Formula & Theory & Remark & N–H bond length in the adsorbate [Å] \\
\hline
adsorbed CHNH on Si-terminated C54-TiSi$_{2}$(111) & rev-vdW-DF2 & - & 1.02 \\
CHNH adsorbed on Si-terminated hexagonal MoSi2(10-11) & rev-vdW-DF2 & - & 1.02 \\
adsorbed Ta(HCl)(NH) on ε-TaN(10-11) (N termination) & rev-vdW-DF2 & some starts fell apart, so it may be short-lived & 1.02 \\